{"formula": "Na6CSe", "sg": "Pmmm", "xc": "WC", "minimum optical phonon frequency ω_min at the Γ point (imaginary modes negative) [1/cm]": -61.16}
{"formula": "ordered Si0.5Ge0.5", "sg": "P21/m, no. 11", "case": "(001) biaxial strain, ε∥ = +2.4%, ε⊥ = 0", "xc": "CHGNet 0.3.0 (machine-learned potential)", "minimum optical phonon frequency ω_min at the Γ point (imaginary modes negative) [1/cm]": 47.92}
{"formula": "AgCaAs", "sg": "P-62m, no. 189", "case": "(0001) biaxial strain, ε = -1.6%", "xc": "PBE+D3(BJ)", "minimum optical phonon frequency ω_min at the Γ point (imaginary modes negative) [1/cm]": 82.95}
{"formula": "AuGaBr4", "sg": "C2/m", "xc": "PET-OMat-S+D3(BJ) (machine-learned potential)", "minimum optical phonon frequency ω_min at the Γ point (imaginary modes negative) [1/cm]": -73.88}